## BaMnWO₆ (barium manganese tungsten oxide) (P312), neutral V(O), 27 atoms per supercell, pure elements as reference
GGA-PBEsol results
formation energy E_f: 3.42 eV

## Ti₃SnC (titanium tin carbide) (Cmcm), neutral V(Sn), 30 atoms per supercell, pure elements as reference
r²SCAN+SOC results
formation energy E_f: 3.13 eV

## ThOs₂ intermetallic (Fd3̄m), neutral V(Os), Os-rich environment, 24 atoms per supercell
GGA-PBEsol results
formation energy E_f: 2.01 eV

## MgPd₇Te₂ (magnesium palladium telluride) (I4/mmm), neutral Pdᵢ, 30 atoms per supercell, pure elements as reference
PET-OMat-S (machine-learned potential) results
formation energy E_f: -0.03 eV

## Al₃N₂P (Cm), neutral V(N) (site 1 of 4), 36 atoms per supercell, pure elements as reference
r²SCAN+D4 results
remark: doubtful
formation energy E_f: 4.64 eV

## cubic Cs₂AgFeCl₆, neutral Agᵢ, 40 atoms per supercell, pure elements as reference
GGA-PBEsol results
remark: not the ground state
formation energy E_f: 1.06 eV

## Mg₄Au₂In intermetallic (R3̄m), neutral Mgᵢ, 28 atoms per supercell, pure elements as reference
PET-MAD-S 1.6 (machine-learned potential) results
formation energy E_f: 0.29 eV

## Co8Ge3Si5 (R3), neutral B interstitial, 64-atom cell, from the pure elements
HSE results
remark: doubtful: it includes the strain energy of another functional's geometry
formation energy E_f: 2.54 eV

## TiW₇ intermetallic (P4/mmm), neutral V(W) (site 4 of 4), Ti-rich environment, 32 atoms per supercell
GGA-PBEsol results
formation energy E_f: 3.93 eV

## MgZn₅O₆ (magnesium zinc oxide) (P4̄m2), neutral Hᵢ, 48 atoms per supercell, pure elements as reference
LDA results
remark: doubtful: it includes the strain energy of another functional's geometry
formation energy E_f: 0.91 eV

## La8SiSb5 (I-4), neutral Si-on-Sb antisite (site 1 of 2), 28-atom cell, from the pure elements
HSE results
remark: doubtful: it includes the strain energy of another functional's geometry
formation energy E_f: 1.40 eV

## Pb5Sn3Te8 (Cmmm), neutral Te vacancy (site 1 of 5), 32-atom cell, from the pure elements
optB86b-vdW results
remark: doubtful: it includes the strain energy of another functional's geometry
formation energy E_f: 2.21 eV

## HfZr₆In intermetallic (P4/mmm), neutral V(In), 32 atoms per supercell, pure elements as reference
r²SCAN+SOC results
remark: doubtful: it includes the strain energy of another functional's geometry
formation energy E_f: 3.71 eV

## Ta₃Nb₂Au intermetallic (P4/mmm), neutral Nb(Ta) (next to 4 Au, 4 Nb and 6 Ta), 24 atoms per supercell, pure elements as reference
TPSS results
remark: doubtful: it includes the strain energy of another functional's geometry
formation energy E_f: -0.05 eV

## Pb₆Sn₂Se₇Te (Pm), neutral Sn(Pb) (site 3 of 6), 32 atoms per supercell, pure elements as reference
r²SCAN+SOC results
remark: doubtful: it includes the strain energy of another functional's geometry
formation energy E_f: 0.31 eV

## Ba₂Mg₃AlGe₄ (barium magnesium aluminum germanide) (P4̄m2), neutral V(Ba), 30 atoms per supercell, pure elements as reference
HSE results
remark: doubtful: it includes the strain energy of another functional's geometry
formation energy E_f: 2.69 eV